Calculated properties

Task: estimate the rev-vdW-DF2//r2SCAN+rVV10 result for the reaction RuCpEt(CO)2 → Ru(C5H5)Et(CO)* + CO (RuCpEt(CO)2 = dicarbonyl(cyclopentadienyl)(ethyl)ruthenium) at a full inhibitor layer of acetic acid (bound by AcOH + OH* → C2H3O2* + H2O; 3.4 per nm²) on amorphous SiO2 surface bearing 4.1 OH groups per nm² (simulation cell cross-section 1.45 nm²) (remark: not checked against measurements; one patch of a glass that a learned potential made; the slab has a lower form).
Answer: reaction energy to the adsorbed products, relative to the separated reactants 1.62 eV

Task: estimate the transition-state theory on r2SCAN+rVV10 result for the reaction Ru(EtCp)2 → C14H17Ru* + H* (by C-H scission; Ru(EtCp)2 = bis(ethylcyclopentadienyl)ruthenium) at a full inhibitor layer of acetone (bound by acetone → C3H5O* + ½ H2; 4.4 per nm²), less one molecule per cell, on pristine Ru(0001) (1.57 nm² slab cell, gas phase at 10 Pa) (remark: not checked against measurements; an unconfirmed saddle; the inhibitors move aside, over an unknown barrier; with estimated vibrations).
Answer: Arrhenius activation energy of the reaction from the adsorbed state at 250 °C 0.49 eV, log10 of the pre-exponential factor for the reaction from the adsorbed state in s⁻¹ at 250 °C 12.8, log10 of the surface reaction rate constant relative to the adsorbed state, k in s⁻¹, T = 250 °C 8.1, log10(k_−1/s⁻¹) for the reverse step at 250 °C 6.2 and base-10 logarithm of the reactive sticking coefficient, 250 °C -1.0

Q: What does transition-state theory on rev-vdW-DF2//r2SCAN+rVV10 give for the reaction Mo(CO)6 → Mo(CO)5* + CO* at a full inhibitor layer of (dimethylamino)trimethylsilane (bound by SiMe3(NMe2) → SiC5H14N* + ½ H2; 2.0 per nm²) on pristine Mo(110) (1.54 nm² slab cell, gas phase at 10 Pa) (remark: not checked against measurements; from a constrained structure, not a true saddle; the inhibitors move aside, over an unknown barrier; the rate leaves out the wait in a deeper state, so may be far too fast; the top may be a constrained point on the way into the layer; with estimated vibrations)?
A: The log10(k_−1/s⁻¹) for the reverse step at 250 °C is -26.8 and the base-10 logarithm of the reactive sticking coefficient, 250 °C is -12.2.

Q: What does r2SCAN+rVV10 give for the reaction [C6H6N]* + InMe3 → Me* + [C6H6N]InMe2 (InMe3 = trimethylindium) at a full inhibitor layer of aniline (bound by aniline + OH* → C6H6N* + H2O; 4.2 per nm²) on amorphous HfO2 surface bearing 6.7 OH groups per nm² (simulation cell cross-section 1.19 nm²) (remark: not checked against measurements; one patch of a glass that a learned potential made)?
A: The energy of the transition state with respect to the separated reactants is 1.06 eV, the surface reaction barrier starting from the adsorbed state is 1.72 eV, the reaction energy to the adsorbed products, relative to the separated reactants is -0.23 eV and the reaction energy from the separated reactants to the separated products is 0.81 eV.

Task: estimate the rev-vdW-DF2//r2SCAN+rVV10 result for the reaction Cu(dmap)2 → Cu(dmap)* + dmap* (Cu(dmap)2 = bis(1-dimethylamino-2-propoxo)copper) on pristine Cu(111) (simulation cell cross-section 1.48 nm²) (remark: not checked against measurements).
Answer: annealed-surface reaction energy, separated reactants to adsorbed products -2.56 eV

Task: estimate the rev-vdW-DF2//r2SCAN+rVV10 result for the reaction WOCl4 → WOCl3* + Cl* at a full inhibitor layer of butanethiol (bound by BuSH → C4H9S* + ½ H2; 5.6 per nm²), less one molecule per cell, on clean TiN(100) (simulation cell cross-section 1.78 nm²) (remark: not checked against measurements; other bonds change too; the adsorbed precursor is ionized, so this holds only at about one per cell; the inhibitors move aside, over an unknown barrier; the reference layer relaxed to a lower form; the top may be a constrained point on the way into the layer).
Answer: surface reaction barrier starting from the adsorbed state 1.17 eV

Task: estimate the transition-state theory on rev-vdW-DF2//r2SCAN+rVV10 result for MoCl5 adsorbed on a full inhibitor layer of aniline (bound by aniline → C6H6N* + ½ H2; 2.7 per nm²) on bare W(110) (1.48 nm² cell) (remark: not checked against measurements; the inhibitors move aside, over an unknown barrier; with estimated vibrations).
Answer: Arrhenius desorption activation energy of the intact molecule at 400 °C 3.30 eV, log10 of the molecular desorption rate constant in s⁻¹ at 250 °C -13.2, log10 of the molecular desorption rate constant in s⁻¹ at 400 °C -6.1 and log10 of the molecular desorption rate constant in s⁻¹ at 550 °C -1.6

Task: estimate the transition-state theory on r2SCAN+rVV10 (no better than guessing on published processes) result for the initial uptake of methoxo(methyl)bis(methylcyclopentadienyl)hafnium with no inhibitor on bare Cu(111) versus α-cristobalite SiO2(101) with 4.9 Si-H per nm² (precursor at 10 Pa) (remark: this method missed its lab check on sticking probabilities; first steps on ideal surfaces, not a film's selectivity; the limits are for a further step that takes 1 s or no time; this approach missed its lab check on selectivity; uptake on Cu(111) may be too high).
Answer: log10(r_Cu(111) / r_H:cristobalite), lower limit, at 150 °C 10.2, log10(r_Cu(111) / r_H:cristobalite), lower limit, at 250 °C 8.2, log10(r_Cu(111) / r_H:cristobalite), lower limit, at 350 °C 7.0, upper limit of log10 of the uptake rate on Cu(111) over that on H-terminated cristobalite at 150 °C 22.7, upper limit of log10 of the uptake rate on Cu(111) over that on H-terminated cristobalite at 250 °C 19.1 and upper limit of log10 of the uptake rate on Cu(111) over that on H-terminated cristobalite at 350 °C 16.2